Simulation summary

r2SCAN predicts that rhombohedral silver tantalate in R3c, No. 161 (300 K) has a lattice thermal conductivity within one 100 nm grain (a) of 3.9 W/(m K), a lattice thermal conductivity within one 100 nm grain (b) of 3.9 W/(m K) and a lattice thermal conductivity within one 100 nm grain (c) of 4.0 W/(m K).
r2SCAN with HSE06 band edges gives antisite W on the Mg sublattice (W_Mg) in double perovskite calcium magnesium tungstate (in the growth limit that most favours this defect) a formation energy with Fermi level at valence band top (charge +3) of -10.01 eV, a formation energy with Fermi level at valence band top (charge +2) of -6.20 eV, a formation energy with Fermi level at valence band top (charge +1) of -2.30 eV, a formation energy with Fermi level at valence band top (charge 0) of 2.13 eV, a formation energy with Fermi level at valence band top (charge -1) of 6.74 eV and a formation energy with Fermi level at valence band top (charge -2) of 11.48 eV.
r2SCAN+rVV10 gives Au-197 Moessbauer spectrometry of AuAlSe2 (gold aluminum selenide) in Ibam, No. 72 a quadrupole splitting (Au) of -4.21 mm/s, a field gradient Vzz (Au) of -39.2 ×10²¹ V/m² and a field gradient's asymmetry (Au) of 0.27.
r2SCAN+SOC gives FeRh4In3 in P4/mmm a magnetic anisotropy constant of 0.16 MJ/m³ and a magnetic anisotropy energy of 0.13 meV per magnetic atom.
r2SCAN gives YAuGa4 intermetallic in Cmcm, No. 63 a field gradient Vzz (Au) of 4.06 ×10²¹ V/m², a field gradient's asymmetry (Au) of 0.57, a quadrupole coupling size (Au) of 53.7 MHz and a highest NQR line (Au) of 28.3 MHz.
r2SCAN gives CsRb3Na8 in P3m1 an electrons outside the atoms per formula unit of 0.51.
r2SCAN predicts that LaAuGa intermetallic in C2/m, No. 12 has a quadrupole coupling size (Au) of 416 MHz and a highest NQR line (Au) of 215 MHz.
r2SCAN predicts that RbAuF6 in R-3 has a quadrupole coupling size (Au) of 6.40 MHz and a highest NQR line (Au) of 3.20 MHz.
r2SCAN gives La2IrCuGe4 (lanthanum iridium copper germanide) in Amm2, No. 38 a field gradient Vzz (Ir) of 3.04 ×10²¹ V/m², a field gradient's asymmetry (Ir) of 0.49, a quadrupole coupling size (Ir) of 59.9 MHz and a highest NQR line (Ir) of 31.1 MHz.
r2SCAN+SOC predicts that YAgMgTe3 (yttrium silver magnesium telluride) in P2_1/m, No. 11 (remark: The undoped crystal's own electrons and holes change the coefficient by 10 μV/K or more up to 10¹⁸ per cm³ at 600 K and up to 10¹⁹ at 900 K, and the second set's often at heavier doping and lower temperature too. Those values, of which some even have their sign reversed, hang on the gap, and on giving electrons and holes the same relaxation time. r2SCAN usually makes a gap too narrow. HSE06 gives these bands a gap of 0.89 eV) has a undoped Seebeck coefficient (second, 600 K) of -1 μV/K.
LAK predicts that BaLa2In2Se7 in Pbam has a calculated band gap of 1.56 eV.
r2SCAN+rVV10 gives tetragonal InGaAs2 (001) [zincblende (100)]/chalcopyrite MgGeP2 (001) a work of separation of 2.08 J/m².